Simulation summary

| Crystal | Symmetry | Method | Remark | Energy of mixing from Al5PAs4 and Al5PSb4 in the Imm2 structure [meV/atom] |
|---|---|---|---|---|
| Al5PSb2As2 | Cm | PBE+D3 | doubtful: it includes the strain energy of another functional's geometry | 17.15 |